DFT results

HSE06 on r2SCAN geometries predicts that an In atom (bonded to 5 O at 2.09 to 2.25 Å) in a-InGaZnO4 (pristine, quenched model 2) (remark: such values missed their lab check, which had only other elements; a learned potential made the glass) has a quadrupole coupling C_Q of ¹¹⁵In of 324 MHz.